Computed values

## Ba<sub>3</sub>P<sub>4</sub> in No. 9, neutral Ba self-interstitial, P-rich environment, 28 atoms per supercell
r2SCAN meta-GGA results
defect formation enthalpy ΔH<sub>f</sub>: 4.15 eV

## GaAl5N6 in P31m, neutral N vacancy (site 3 of 3), 36-atom cell, from the pure elements
DFT (PBE) results
defect formation enthalpy ΔH<sub>f</sub>: 5.19 eV

## Si<sub>5</sub>C<sub>3</sub>Ge<sub>2</sub> in No. 8, neutral antisite Ge on the Si sublattice (site 3 of 3), 30-atom supercell, referenced to the pure elements
PET-OMat-S (machine-learned potential) results
defect formation enthalpy ΔH<sub>f</sub>: 0.60 eV

## HfSnO4 in Cmmm, neutral O vacancy (next to 1 Hf and 2 Sn), under +3% of biaxial strain in the (001) plane ({001} on the underlying tetragonal axes), 24-atom cell, from the pure elements
DFT (PBEsol) results
defect formation enthalpy ΔH<sub>f</sub>: 4.21 eV

## lithium orthotantalate in No. 31, neutral Ta-site vacancy, 32-atom supercell, referenced to the pure elements
DFT (PBEsol) results
defect formation enthalpy ΔH<sub>f</sub>: 13.78 eV

## TaSe2, neutral Ta vacancy in a sheet, 36-atom cell, Se-rich
DFT (PBE) results
remark: doubtful
defect formation enthalpy ΔH<sub>f</sub>: 0.40 eV

## HfTiS2Se2 in P2/m, neutral Ti interstitial, 24-atom cell, from the pure elements
PET-OMat-S (machine-learned potential) results
remark: doubtful: it includes the strain energy of another functional's geometry
defect formation enthalpy ΔH<sub>f</sub>: -1.86 eV

## ZrRu2 in P63/mmc, neutral Ru vacancy (site 2 of 2), 36-atom cell, Ru-rich
revPBE results
remark: doubtful: it includes the strain energy of another functional's geometry
defect formation enthalpy ΔH<sub>f</sub>: 2.27 eV

## β-tin nitride, neutral N-site vacancy (site 1 of 2), Sn-rich environment, 28 atoms per supercell
r2SCAN meta-GGA results
remark: doubtful: it includes the strain energy of another functional's geometry
defect formation enthalpy ΔH<sub>f</sub>: 1.89 eV

## SnSiC<sub>2</sub> in No. 156, neutral Sn-site vacancy (site 2 of 3), 36-atom supercell, referenced to the pure elements
PBEsol+D3(BJ) results
remark: doubtful: it includes the strain energy of another functional's geometry
defect formation enthalpy ΔH<sub>f</sub>: 5.70 eV

## GaScN<sub>2</sub> in No. 115, neutral H in an interstitial position, 32-atom supercell, referenced to the pure elements
SevenNet-0 (machine-learned potential) results
defect formation enthalpy ΔH<sub>f</sub>: 0.06 eV

## GaAlSb<sub>2</sub> in No. 160, neutral Sb-site vacancy (next to 3 Al and 1 Ga), 28-atom supercell, referenced to the pure elements
MACE-MPA-0 (machine-learned potential) results
defect formation enthalpy ΔH<sub>f</sub>: 2.88 eV

## Al<sub>3</sub>AsSb<sub>2</sub> in No. 156, neutral antisite Al on the Sb sublattice (site 1 of 4), 48-atom supercell, referenced to the pure elements
r2SCAN meta-GGA results
remark: doubtful: it includes the strain energy of another functional's geometry
defect formation enthalpy ΔH<sub>f</sub>: 2.40 eV

## HfTiB<sub>4</sub> in No. 191, neutral B-site vacancy, 24-atom supercell, referenced to the pure elements
r2SCAN meta-GGA results
defect formation enthalpy ΔH<sub>f</sub>: 3.67 eV

## Ti2SiGe in P2/m, neutral Ge-on-Ti antisite, under +1.5% of biaxial strain in the (001) plane (on the ordered crystal's own axes), 24-atom cell, from the pure elements
r2SCAN meta-GGA results
defect formation enthalpy ΔH<sub>f</sub>: 2.02 eV

## AuCuSn<sub>2</sub> in No. 187, neutral antisite Cu on the Sn sublattice (next to 3 Au and 3 Cu), 32-atom supercell, referenced to the pure elements
PET-OMat-S (machine-learned potential) results
defect formation enthalpy ΔH<sub>f</sub>: 0.93 eV

## carbon in No. 69, neutral O in an interstitial position, 48-atom supercell, referenced to the pure elements
DFT-LDA results
remark: doubtful: it includes the strain energy of another functional's geometry
defect formation enthalpy ΔH<sub>f</sub>: 0.95 eV

## GaAlP2 in P3m1, neutral Al-on-P antisite (site 4 of 6), 36-atom cell, from the pure elements
PET-OMat-S (machine-learned potential) results
defect formation enthalpy ΔH<sub>f</sub>: 3.71 eV

## PbSb2O6-type SrSb2O6 in P-31m, neutral Sb vacancy, 27-atom cell, from the pure elements
DFT (PBE) results
remark: doubtful
defect formation enthalpy ΔH<sub>f</sub>: 12.38 eV

## PdNiAl3 in P3m1, neutral Al interstitial, 30-atom cell, from the pure elements
MACE-MPA-0 (machine-learned potential) results
defect formation enthalpy ΔH<sub>f</sub>: 0.38 eV

## Al<sub>2</sub>AsSb in No. 156, neutral Sb-site vacancy, 36-atom supercell, referenced to the pure elements
revPBE results
remark: doubtful: it includes the strain energy of another functional's geometry
defect formation enthalpy ΔH<sub>f</sub>: 2.46 eV

## Cd4SSeTe2 in P3m1, no. 156, neutral V_Te (site 1 of 2), 32 atoms per supercell, pure elements as reference
PET-OMat-S (machine-learned potential) results
defect formation enthalpy ΔH<sub>f</sub>: 2.32 eV

## Cs2IBr in I4/mmm, neutral I-on-Br antisite, under -0.8% of biaxial strain in the (001) plane, 32-atom cell, from the pure elements
PET-OMat-S (machine-learned potential) results
defect formation enthalpy ΔH<sub>f</sub>: 0.52 eV

## Nb<sub>6</sub>BiSb in No. 200, neutral antisite Nb on the Bi sublattice, 32-atom supercell, referenced to the pure elements
r2SCAN meta-GGA results
defect formation enthalpy ΔH<sub>f</sub>: 0.25 eV

## TaMo<sub>3</sub>S<sub>4</sub>Se<sub>4</sub> in No. 156, neutral Se-site vacancy (site 2 of 4), 36-atom supercell, referenced to the pure elements
PET-OMat-S (machine-learned potential) results
remark: doubtful: it includes the strain energy of another functional's geometry
defect formation enthalpy ΔH<sub>f</sub>: 2.76 eV

## Zn<sub>6</sub>S<sub>2</sub>Se<sub>3</sub>Te in No. 156, neutral Zn-site vacancy (site 5 of 6), 36-atom supercell, referenced to the pure elements
DFT (PBE) results
remark: doubtful: it includes the strain energy of another functional's geometry
defect formation enthalpy ΔH<sub>f</sub>: 1.21 eV

## 2H-aluminum nitride, neutral Al self-interstitial, (0001) biaxial strain ε = +1%, 36-atom cell, Al-rich limit
DFT (PBE) results
remark: doubtful: it includes the strain energy of another functional's geometry
defect formation enthalpy ΔH<sub>f</sub>: 10.20 eV

## Sb<sub>2</sub>Se<sub>2</sub>Te, neutral Sb-site vacancy in a sheet, 35-atom supercell, referenced to the pure elements
DFT-LDA results
remark: doubtful: it includes the strain energy of another functional's geometry
defect formation enthalpy ΔH<sub>f</sub>: 1.97 eV

## InGa<sub>2</sub>Al<sub>2</sub>As<sub>5</sub> in No. 8, neutral As-site vacancy (next to 1 Al and 3 In), 30-atom supercell, referenced to the pure elements
DFT (PBEsol) results
defect formation enthalpy ΔH<sub>f</sub>: 1.94 eV

## europium hexaboride in No. 221, neutral B-site vacancy, Eu-rich environment, 28 atoms per supercell
r2SCAN+D4 results
defect formation enthalpy ΔH<sub>f</sub>: 3.82 eV

## BiSbSeTe<sub>2</sub>, neutral Te-site vacancy (site 4 of 4) in a sheet, 20-atom supercell, referenced to the pure elements
SevenNet-l3i5 (machine-learned potential) results
defect formation enthalpy ΔH<sub>f</sub>: 0.89 eV

## β-MoSi2 in P6222, neutral Li interstitial, 27-atom cell, Si-rich
DFT (PBE) results
defect formation enthalpy ΔH<sub>f</sub>: 4.52 eV